When a free-standing (-111) film of 6 cation layers cut from monoclinic (P21/c) HfO2 (bare, doped with 2 Gd for Hf and 1 O vacancy per 44 Å² cell, dopants in the second cation layer) is calculated with PBEsol on r²SCAN+rVV10 geometries (remark: the same calculation in r2SCAN+rVV10 missed its lab check; includes a move of the O vacancy to the surface), the segregation energy from the film's middle (negative if favorable) is -0.490 eV per Gd.
When a free-standing (101) film of 6 cation layers cut from tetragonal (P42/nmc) ZrO2 (indexed on a 3.6 × 3.6 × 5.2 Å cell, with 2 H2O taken up on each face, doped with 2 Gd for Zr and 1 O vacancy per 45 Å² cell, dopants in the second cation layer) is calculated with one-shot HSE06 on r²SCAN+rVV10 orbitals and geometries (remark: the same calculation in r2SCAN+rVV10 missed its lab check; includes a lasting rearrangement of the host), the segregation energy from the film's middle (negative if favorable) is -0.266 eV per Gd.